Relaxed structures from a DFT study of the gas-phase ligand exchange Rh(C2H4)2(acac) + GeH4 → RhH(C2H4)2 + GeH3OC(CH3)(CHC(CH3)(O)); acac: acetylacetonate

They can include metastable forms and fragments. Learned potentials proposed many of the starting structures.

The products' complex (9 C, 1 Ge, 19 H, 2 O and 1 Rh atoms, singlet), relaxed in ωB97X-D3(BJ):
32
pbc="F F F"
Rh 0.826 0.838 0.11
C 0.736 2.909 -0.311
H 0.887 3.098 -1.378
H 1.426 3.455 0.343
C -0.529 2.523 0.175
H -1.376 2.405 -0.511
H -0.806 2.784 1.203
C 2.857 0.894 -0.428
H 2.991 1.187 -1.474
H 3.413 1.516 0.285
C 2.539 -0.441 -0.095
H 2.421 -1.185 -0.889
H 2.866 -0.849 0.869
C -2.248 0.551 1.813
H -1.554 0.755 2.639
H -2.71 1.485 1.469
H -3.054 -0.107 2.179
C -1.57 -0.157 0.67
O -2.321 -0.183 -0.408
C -0.415 -0.916 0.902
H -0.061 -0.926 1.936
C -0.055 -2.077 0.09
C 0.901 -3.085 0.69
H 1.471 -2.681 1.537
H 0.306 -3.944 1.041
H 1.588 -3.449 -0.087
O -0.559 -2.308 -1.009
Ge -2.08 -0.672 -2.163
H -2.704 -2.04 -2.419
H -0.684 -0.416 -2.719
H 0.527 0.622 -1.332
H -3.03 0.413 -2.727

An intermediate (9 C, 1 Ge, 19 H, 2 O and 1 Rh atoms, singlet), relaxed in ωB97X-D3(BJ):
32
pbc="F F F"
Rh -0.351 -0.344 -1.054
C -0.488 -2.353 -1.728
H -1.304 -2.454 -2.448
H -0.551 -2.977 -0.832
C 0.752 -1.867 -2.138
H 1.648 -2.124 -1.565
H 0.915 -1.598 -3.183
C -2.721 -0.287 -1.074
H -3.037 -0.913 -1.912
H -2.881 0.788 -1.176
C -2.352 -0.831 0.119
H -2.347 -1.912 0.279
H -2.202 -0.205 1.003
C -0.37 3.259 1.331
H -1.432 3.509 1.191
H -0.069 3.482 2.363
H 0.209 3.89 0.638
C -0.145 1.812 0.956
O -0.612 1.502 -0.189
C 0.538 0.98 1.857
H 0.873 1.452 2.781
C 0.833 -0.4 1.718
C 1.592 -1.088 2.833
H 2.568 -1.414 2.441
H 1.043 -1.991 3.139
H 1.751 -0.439 3.705
O 0.526 -1.135 0.742
Ge 1.713 0.66 -1.753
H 1.638 2.178 -1.494
H 2.127 0.477 -3.229
H 2.872 0.093 -0.896
H -0.736 0.25 -2.424
